Computed values

Within r²SCAN, Lu2O2S [P63/mmc] is found to have a theoretical density of 8.93 g/cm3, an energy above the convex hull of competing phases of -92 meV atom⁻¹ and a cohesive energy (E$_{coh}$) of 6.91 eV/atom. In the lab, Lu2O2S (hexagonal, P-3m1) shows a density of 9.02 g/cm³.

Within r²SCAN, HgS2O7 [P21/c] is found to have a theoretical density of 4.44 g/cm3, an energy above the convex hull of competing phases of -26 meV atom⁻¹ and a cohesive energy (E$_{coh}$) of 3.78 eV/atom.

Ag$_{2}$S$_{4}$ScV [C2/m] was studied in r²SCAN, where its theoretical density equals 4.29 g/cm3, its energy above the convex hull of competing phases equals 31 meV atom⁻¹ and its cohesive energy (E$_{coh}$) equals 4.37 eV/atom.

Within r2SCAN+rVV10, RbSiF5 [P4/mmm] is found to have a theoretical density of 3.28 g/cm3 and a cohesive energy (E$_{coh}$) of 4.85 eV/atom.

Within r2SCAN+rVV10, C$_{2}$CaN$_{2}$Ni [R$\bar{3}$m] is found to have a theoretical density of 2.65 g/cm3, an energy above the convex hull of competing phases of 432 meV atom⁻¹, a cohesive energy (E$_{coh}$) of 5.63 eV/atom and a DOS at the Fermi level of 0.11 per eV per atom.

B$_{6}$Lu$_{2}$Y [P6/mmm] was studied in r²SCAN, where its theoretical density equals 8.12 g/cm3, its energy above the convex hull of competing phases equals 2 meV atom⁻¹, its cohesive energy (E$_{coh}$) equals 6.27 eV/atom and its DOS at the Fermi level equals 0.27 per eV per atom.

Fe2O3 [C2] was studied in r2SCAN+U, where its theoretical density equals 5.11 g/cm3 and its energy above the convex hull of competing phases equals 49 meV atom⁻¹. Measurements on Fe2O3 (α, R-3c) find a density of 5.24 g/cm³ (mineral).

Cl$_{6}$KMgY [P312] was studied in r²SCAN, where its theoretical density equals 2.28 g/cm3, its energy above the convex hull of competing phases equals 3 meV atom⁻¹ and its cohesive energy (E$_{coh}$) equals 4.03 eV/atom.

Within r²SCAN, Ni2GeO4 [Fd-3m] is found to have a theoretical density of 6.07 g/cm3 and a cohesive energy (E$_{coh}$) of 5.01 eV/atom.

Within r²SCAN, HfGa2-type Al$_{2}$Ti is found to have a theoretical density of 3.59 g/cm3, an energy above the convex hull of competing phases of -20 meV atom⁻¹, a cohesive energy (E$_{coh}$) of 4.43 eV/atom and a DOS at the Fermi level of 0.33 per eV per atom. In experiments on Al2Ti (I41/amd), the density is 3.512 g/cm³ (X-ray density).

Within GGA-PBE, Cu$_{2}$LiSe$_{4}$Ta [Pma2] is found to have a theoretical density of 5.30 g/cm3, an energy above the convex hull of competing phases of 60 meV atom⁻¹ and a cohesive energy (E$_{coh}$) of 4.04 eV/atom.

La$_{3}$Pt$_{2}$Sn$_{3}$ [Cmcm] was studied in r²SCAN, where its theoretical density equals 9.16 g/cm3, its energy above the convex hull of competing phases equals 88 meV atom⁻¹, its cohesive energy (E$_{coh}$) equals 5.13 eV/atom and its DOS at the Fermi level equals 0.62 per eV per atom.